Compound; Symmetry; Theory; Result
Ag2HgSiSe3S; Cm; r²SCAN; E_f -0.34 eV atom⁻¹
Nb2S; C2/m; r²SCAN+rVV10; magnetization M 0.00 μB/atom